compound & space group & functional & magnetization M [μ_B/atom] \\
\hline
NaY2Rh2O7 & Cmc21 & r²SCAN+rVV10 & 0.00 \\
Pt6AlSn5 & P-62m & r2SCAN meta-GGA & 0.00 \\